First-principles data

According to ωB97M-V/SMD//B3LYP-D4, the first intermediate on the reaction path for Si–O cleavage by OH⁻(aq) in SiO2 modeled as the SiF3-OSiH3 cluster (4 further explicit waters, etchant at 1 mol/L, associative path; at this point: adduct) has a Si-O Wiberg bond order (bond to the leaving group) of 0.67, an intrinsic atomic orbital charge on the central Si of 1.99 e and an intrinsic atomic orbital charge on the leaving O of -1.03 e.
According to DFT (r2SCAN), an O atom (bonded to 1 Ga and 2 Zn; 3.36 Å from the defect) at an O vacancy holding one H (charge +1; as H on metal; the missing O was bonded to 4 Zn; nearest metals Zn at 1.8 Å, Zn at 2.1 Å, Zn at 2.7 Å, Zn at 2.8 Å and Ga at 3.5 Å) in amorphous In-Ga-Zn oxide (In:Ga:Zn = 1:3:6) (remark: not checked against measurements; a learned potential made the glass; without the cell's charged background, about 0.2 eV higher per unit of positive charge; with the core hole its sign may differ) has an initial-state O 1s binding-energy shift (relative to its element's mean in the defect-free film) of -0.32 eV and an initial-state O 1s binding-energy shift (relative to the same atom without the defect) of 0.13 eV.